Calculated properties

| Formula | Symmetry | Method | Volume [Å³ per atom] |
|---|---|---|---|
| As2Ba2In2P2Sr | Cm | r²SCAN | 29.4 |
| Ge4NbNi2Zr | P4mm | PBEsol | 15.2 |
| SiTi8 | I4/mmm | r²SCAN | 16.5 |
| In2MnO8Te | Cmmm | r2SCAN+rVV10 | 11.6 |
| Co2HfGe2 | Fmmm | HSE06 | 14.1 |
| Cu2HgPbSe4 | Amm2 | SevenNet-0 (machine-learned potential) | 26.5 |
| BiLa3Te2 | C2/m | PBEsol | 33.5 |
| Bi4SeTe5 | P2/m | r2SCAN+D3(BJ) | 34.0 |